DFT results

Crystal  Symmetry  Theory  E_f [eV/atom]  observed
Pb3V2O8  R-3m  r2SCAN+rVV10  -2.09  Pb3V2O8 (P21/c): formation enthalpy = -2374 kJ/mol (298 K)